DFT results

At the HSE06+D3(BJ) level, the (11-20) trigonal Al2GaP2As surface (P3m1) (t_film = 3.9 Å) shows an ionization potential of 6.2 eV.
According to HSE06 hybrid DFT, a sheet of GaAlO3 (R3m) (1 layer) (remark: doubtful) has an ionization potential of 9.7 eV.
According to PBE+D3(BJ), the (010) orthorhombic MgZn3O4 surface (Amm2) (t_film = 11.9 Å) has an ionization potential of 5.9 eV.
According to r2SCAN meta-GGA, the (11-20) rhombohedral InGaAsSb surface (R3m) (t_film = 6.5 Å) has an ionization potential of 5.0 eV.
At the DFT (PBE) level, a two-dimensional crystal of ScSbS3 (remark: doubtful) shows an ionization potential of 6.7 eV.
According to HSE06@PBE, a two-dimensional crystal of trigonal In2SeS (P3m1) (2L) has an ionization potential of 6.2 eV.
Experimentally, AlN (P63mc) has an ionisation energy of 9.5 eV (air-exposed epitaxial film, unchanged after sputter and anneal, synchrotron ARUPS). According to DFT (PBE), the (10-10) AlN surface (t_film = 13.5 Å) has an ionization potential of 5.7 eV.
According to PBE+D3, the (001) surface of LiAlO2 (P41212) (7.8 Å film) has an ionization potential of 6.4 eV.